DFT results

GGA-PBEsol gives a RuFeIr4(110) slab (Pmmm, orthorhombic) (4.4 Å film) a mean distance to the nearest neighbour of 2.558 Å, a distance between the film's outermost nuclei of 2.094 Å and a shortest distance between two atoms of 2.515 Å. r²SCAN predicts that Te substituting for Y in rock-salt YN (Fm-3m) (1 in 16) has a lattice constant a of 4.897 Å, a mean distance from the doped site to its 6 nearest neighbours of 2.476 Å and a change in volume per atom of 0.102 %.